Calculated properties

m-HfO$_2$, As replacing O, 4-fold Hf-coordinated O site, mean distance 2.20 Å, total magnetic moment 1 μB for q = +4 and 0 μB for q = +3 | r2SCAN meta-GGA (remark: it has rearranged away from the named sites; one charge is never the lowest (negative U)) | mass-weighted displacement ΔQ between the charge states (+4/+3) 2.38 amu^½ Å | largest displacement of an atom between the charge states (+4/+3) 0.10 Å
reaction HI* + O* → OH* + I* on Si-terminated MnP-type RhSi(011) (axes b < a < c) | optB88-vdW//rev-vdW-DF2 (remark: the same calculation in rev-vdW-DF2 missed its lab check; probably too high; no saddle, as the path falls straight to the products; the top lies below the separated reactants or products) | energy of the proposed path's top above the separately adsorbed reactants -0.06 eV
thermal ALD of Ru on Ru(0001) from alternating pulses of (η5-C5H5)Ru(CO)2(C2H5) and H$_2$O, doses: 10 Pa for 2 s then 100 Pa for 10 s, with 5 s purges | a mean-field microkinetic model on r²SCAN+rVV10//rev-vdW-DF2 (worse than guessing on published processes) (remark: this model missed its lab check; the model has no sink for the precursor's carbon, so any that stays limits growth; self-limited growth) | net Ru growth per cycle (400 °C) 2.9 atoms/nm²
gaseous PH2, name: phosphorus dihydride | binary-encounter-Bethe (BEB) theory on Hartree-Fock orbitals with an ωB97M-V threshold (remark: not checked against measurements) | peak total electron-impact ionization cross section 4.66 Å² | electron energy at the peak of the ionization cross section 58 eV
HNMe2 adsorbed on fluorinated bixbyite In2O3(111), with 3.4 bridging F per nm², associative (non-dissociative) adsorption at 0.56 nm⁻² | r²SCAN+rVV10 | shortest bond from adsorbate N to surface In 2.31 Å | shortest hydrogen bond (N-H···F, from the adsorbate's H to the acceptor) 2.00 Å | largest change in C-N bond length on adsorption 0.022 Å
3C-SiC in F$\bar{4}$3m, no. 216, interstitial Ni atom, uncharged defects, concentration 1×10^20 cm^-3 | PBEsol (partly with r²SCAN force constants) + T-matrix and Boltzmann transport (remark: the same calculation in r2SCAN missed its lab check; may not be converged in the phonon mesh) | reduction of the lattice thermal conductivity at 300 K 55 % | added thermal resistivity at 300 K 2.6 m K/kW
CH$_2$CH* ⟶ C$_2$H$_2$* + H* at the Si-terminated (011) facet of PtSi (lattice constants b < a < c) | r²SCAN+rVV10//rev-vdW-DF2 (remark: the same calculation in rev-vdW-DF2 missed its lab check) | activation barrier from the adsorbed reactant 1.48 eV
amorphous In_9Sn_1O_x | TASK (remark: a learned potential made the glass; not checked against measurements; this method's gaps are too narrow, to judge by measurements on In-Ga-Zn oxides; larger cells give narrower gaps) | theoretical gap with tail states 1.88 eV
single H2O inserted as an intact molecule or an OH pair into a low-density (4.75 g/cm³) a-InGaZnO$_4$ model, at a site beside a void where it rests at charge 0 as two hydroxyls, with O bonded to Ga at 1.89 Å, Ga at 2.19 Å, and O bonded to Zn at 1.88 Å, In at 2.20 Å | DD-PBE0 (remark: a learned potential made the glass; not checked against measurements, and a related check on crystals missed; one site in one model; includes a lasting rearrangement of the glass) | energy as two hydroxyls less that as the whole molecule -0.34 eV
gas-phase dissociative ionization e⁻ + AlMe2(vinyl) → AlMe2 + C2H3⁺ + 2 e⁻ | PBE0-D3(BJ)//ωB97X-D3(BJ) (remark: not checked against measurements) | thermochemical threshold energy at 0 K 12.44 eV
twin boundary in TaN (WC-type, twin plane (30$\bar{3}$2)) | LDA + Landauer transport (remark: the same calculation in r2SCAN missed its lab check on pure metals' clean boundaries; a lower structure may exist; sensitive to the cell, as the crystal has few channels; its magnetic state is unsure) | specific resistance of one spin channel alone (spin up) 177 fΩ m² | specific resistance of one spin channel alone (spin down) 177 fΩ m²
N(CH3)2 adsorbed on Al/Ni-terminated NiAl(110) precovered with 7.5 Cl per nm², 0.94 nm² cell | rev-vdW-DF2 | shortest bond from adsorbate N to surface Al 2.03 Å | longest C-H bond length within the adsorbate 1.12 Å | C-N bond length within the adsorbate 1.48 Å